formula, space group, system, method, remark, result
PtRh₂, "P3̄m1, trigonal", "silver at the platinum position, 1 of 9 replaced", PBEsol, -, "near-Fermi-level density of states (DOS, window half-width ≈ 0.4 eV) 1.496 states/eV per atom"
Ga₄TbTi₂, "I4/mmm, tetragonal", "niobium at the titanium position, 1 of 8 replaced", PBEsol, -, "near-Fermi-level density of states (DOS, window half-width ≈ 0.4 eV) 1.553 states/eV per atom; spin polarisation in the vicinity of the Fermi level -51.48 %; cell spin magnetic moment 24.08 μB; max. atomic spin moment ms 5.942 μB"
N₆Zn, "C2, monoclinic", "magnesium at the zinc position, 1 of 6 replaced", HSE06, doubtful: the cell isn't fully relaxed, calculated widest gap in the density of states around EF 5.238 eV; calculated energy gap between occupied and unoccupied states 5.238 eV
Nb₄W₃, "R3̄m, rhombohedral", "(0001) slab, thickness t = 6.5 Å", HSE06, -, calculated VBM–CBM gap 0.0 eV
S₄TaW, "R3m, rhombohedral", "phosphorus at the sulfur position (site 4 of 4), 1 of 16 replaced", r²SCAN+D3(BJ), -, unit cell dimension a 3.251 angstrom; lattice constant c 36.44 angstrom; average distance from the impurity site to the 3 nearest atoms 2.438 angstrom; ΔV_atom/V_atom -0.053 %
Au₃Pd₄Sn₂, "C2/m, monoclinic", "(010) slab, thickness t = 4.1 Å", r2SCAN, -, average nearest-neighbor distance ⟨dNN⟩ 2.719 angstrom; film thickness (nucleus to nucleus) 2.179 angstrom; min. internuclear distance 2.679 angstrom
AsAuLa, "P6₃/mmc, hexagonal", "(112̄0) slab, thickness t = 4.4 Å", PBEsol, -, work function φ 4.0 eV
Nb4V2Mo3, P-3m1, "(11-20) surface, 4.5 Å film", r2SCAN, -, "near-Fermi-level density of states (DOS, window half-width ≈ 0.2 eV) 1.479 states/eV per atom"